crystal, symmetry, case, functional, remark, result
MoOF4 adsorbed on O-precovered Mo(110) with 10.7 O atoms per nm², -, 1.12 nm² cell, rev-vdW-DF2, "this method missed its lab check on clean surfaces; the layer rearranges into a higher form than its reference, and a lower one may exist; an adsorbed state may be short-lived; it may split as it lands; the layer has a lower arrangement that the search missed", change in adsorption energy relative to the clean surface (positive = weaker binding) 1.98 eV
HfSiO4, I41/amd, "B on Si's site, net spin 1 μB at charge 0 and 0 μB at charge -1", r2SCAN meta-GGA, such values missed their lab check, "1D effective phonon energy ħΩ, charge 0, 0/-1 CCD 26 meV; reorganization energy in charge state -1, from the optimized geometry of charge state 0 0.75 eV; Huang–Rhys factor for lattice relaxation after the charge-state change 0 → -1, evaluated in charge state -1 18; 1D effective phonon energy ħΩ, charge -1, 0/-1 CCD 30 meV; emission FWHM at 0 K for electron capture in charge state 0 0.49 eV"